compound & space group & system & functional & work function φ [eV] \\
\hline
HgCe$_{3}$O & Pm$\bar{3}$m & (110)-oriented surface & r2SCAN+rVV10 & 2.95 \\
Al$_{2}$Mo$_{3}$C & P4$_{1}$32 & (211)-oriented surface & r2SCAN+rVV10 & 4.16 \\